Q: What does r2SCAN give for MoPt₂Au₂ in P3̄m1, No. 164 (uniaxial strain ∥ [11̄00]: -1%)?
A: The ⟨ε_⊥⟩ is 0.435 %.

Q: What does MACE-MPA-0 (machine-learned potential) give for HfMoZrCN₂ in Cmcm, No. 63 (at 8 GPa)?
A: The average volume per atom is 11.3 Å³ per atom.

Task: estimate the HSE06 result for monoclinic aluminum niobate in C2/m, No. 12.
Answer: computed energy band gap 5.12 eV

Q: What does PBEsol give for orthorhombic tungsten monoboride (uniaxial strain ∥ [010]: +1.2%)?
A: The D(E) averaged from about 0.2 eV below to about 0.2 eV above E_F is 0.404 states/eV per atom, the mean Fermi speed is 6.671 10⁵ m/s, the E_strained − E_unstrained is 1.538 meV/atom and the σ (uniaxial, tension positive) is 4.029 GPa.

Q: What does PBEsol give for MgCd3Te4 in Pmm2?
A: The average volume per atom is 34.0 Å³ per atom.

Q: What does PET-OMAD-S (machine-learned potential) give for ZrNi₅ in Cmmm, No. 65 (uniaxial strain ∥ [010]: +0.8%)?
A: The lowest q = 0 optical phonon frequency ν_opt (minus sign if imaginary) is 137.4 1/cm.

Task: estimate the PET-OMat-S (machine-learned potential) result for Mo₃RhAl₄ in Cmmm, No. 65.
Answer: enthalpy of formation -0.30 eV per atom

Q: What does r2SCAN give for CdSbP in I2₁2₁2₁, No. 24?
A: The computed energy band gap is 0.25 eV.

Task: estimate the PBEsol result for CaSnSeO₆ in P312, No. 149.
Answer: electron effective mass 0.46 m_0

Q: What does PET-OMAD-S (machine-learned potential) give for VCoGe in P63/mmc (-1.6% biaxial strain in the (0001) plane)?
A: The average volume per atom is 11.9 Å³ per atom.

Task: estimate the r2SCAN result for Ag₄Sc in I4/m, No. 87.
Answer: bulk resistivity at room temperature 9.8 μΩ cm

Task: estimate the rVV10 result for CdHgO2 in Pmmn.
Answer: average nearest-neighbor distance around Cd (CN = 2) 2.377 angstrom